Simulation summary

[LAK + defect scattering theory] Si2V (P6_222, hexagonal), off-center N on V's site (remark: not checked against measurements; only the initial slope, as a whole at.% may add far less; another form has nearly the same energy): isotropic average of the dilute-limit defect resistivity per at.% = 77.5 μΩ cm per at.%
[ωB97X-D3(BJ)] an intermediate of the gas-phase oxidative addition Rh(MeCp) + H2 → RhH2(MeCp), triplet, with both the old and the new bonds: entropy minus the summed entropies of the isolated reactants, all at 1 bar and 298 K = -98.2 J/(mol K), q_Hirshfeld (first reactant fragment) = 0.01 e, net spin population (α − β) on the first reactant moiety = 1.93
[RPBE on rescaled r²SCAN geometries] CoSi2 (Fm-3m), free-standing 0.75 nm thick (110) film, 4 atomic layers, with 5 O atoms/nm² adsorbed in an ordered layer on the top face, 300 K, current along [001] (remark: not checked against measurements): conductance per unit width in the ballistic limit (Fermi energy shifted by -0.2 eV) = 6.61 G₀/nm, conductance per unit width in the ballistic limit (Fermi energy shifted by -0.1 eV) = 5.82 G₀/nm, conductance per unit width in the ballistic limit (Fermi energy shifted by +0.1 eV) = 4.57 G₀/nm, conductance per unit width in the ballistic limit (Fermi energy shifted by +0.2 eV) = 4.51 G₀/nm
[r²SCAN with semicore states] amorphous-phase Ga2O3, O atom (bonded to 3 Ga at 1.82 to 1.97 Å), defect-free, melt-quenched sample 2 (remark: such values missed their lab check; a learned potential made the glass): ¹⁷O NMR quadrupolar coupling parameter C_Q = 6.28 MHz
[r²SCAN+rVV10] amorphous TiO2 with 4.1×10¹⁴ OH/cm², H2O adsorbed on a full inhibitor layer of 3-hexyne (bound by hexyne + H* → C6H11*; 2.7 per nm²), surface cell area 1.46 nm² (remark: one patch of a glass that a learned potential made): shortest distance from the molecule's O to the surface's Ti = 2.21 angstrom, net Bader charge of the adsorbed molecule = 0.01 e
[rev-vdW-DF2] cyclo-C(CHC)CCHCHCH adsorbed on Ir(111) (remark: this method missed its lab check): formation energy relative to CH4(g) and H2(g) = 7.14 eV
[PBEsol ΔSCF on r²SCAN+rVV10 geometries] bare (0001)-oriented ruthenium surface, C atom (bonded to 3 H and N; one of 8 alike) of intact adsorbed Mo(NMe2)4, surface concentration Γ = 0.99 nm⁻² (remark: not checked against measurements): core-level C 1s binding-energy shift (relative to C bonded to 3 H and N in gaseous Mo(NMe2)4, after adding the adsorbate-free surface's work function) = 0.05 eV
[DFT-HSE06] 4H-CSi (P6_3mc, hexagonal), Na substitutional on C, Wyckoff 2b site, 4-fold coordinated by Si, mean neighbour distance 1.88 Å (remark: a further charge may be stable): highest stable charge state = 3 e, lowest stable defect charge state = -1 e